DFT results

HSE06 hybrid DFT predicts that Co$_{2}$CaGe$_{2}$ [I4/mmm] (fixed GdCo$_{2}$Ge$_{2}$ cell) has an electronic density of states near the Fermi level (within about 0.4 eV) of 0.237 states/eV per atom.
DFT-LDA gives Ti2Se3Te [P-6m2] an electronic density of states near the Fermi level (within about 0.4 eV) of 0.685 states/eV per atom.
DFT (PBEsol) gives Mo$_{2}$Y$_{2}$O$_{7}$ [Fd$\bar{3}$m] (-1% (001) biaxial strain) an electronic density of states near the Fermi level (within about 0.4 eV) of 0.312 states/eV per atom, a DOS spin polarization near E$_{F}$ of 77.70 %, a maximum local spin moment of 1.680 μB, an E(ε) − E(0) of 2.794 meV atom⁻¹ and a mean biaxial stress (tension positive) of -3.446 GPa.
BEEF-vdW gives WMo2TiSe8 [P3m1] (+1.2% uniaxial strain along [11-20]) an electronic density of states near the Fermi level (within about 0.4 eV) of 0.203 states/eV per atom, an E(ε) − E(0) of 1.220 meV atom⁻¹ and a σ$_{uniaxial}$ (tensile > 0) of 1.489 GPa.